rev-vdW-DF2 predicts that the surface reaction ScBr$_3$(ads) → ScBr$_2$(ads) + Br(ads) on Al/Sc-terminated Al$_3$Sc(111) initially covered with C$_2$H$_5$ at 5.2 per nm² (A = 1.16 nm²) (remark: the layer rearranges into a higher form than its reference, and a lower one may exist; getting through the layer probably has a higher barrier) has a length of the breaking Sc-Br bond in the transition state of 3.91 Å, an abs(ν$_{imag}$) at the TS, rigid slab of 20 cm-1, a Q$_{ads}$^TS (Bader, net) of -0.31 e and a zero-point vibrational energy correction to the forward reaction barrier of -0.01 eV.